Formula  Symmetry  Functional  Mean Bader basin volume (Th) [Å³]  Mean Bader basin volume (Pu) [Å³]  Mean Bader basin volume (N) [Å³]
Th3PuN6  No. 2  DFT-r2SCAN  19.9  15.1  16.0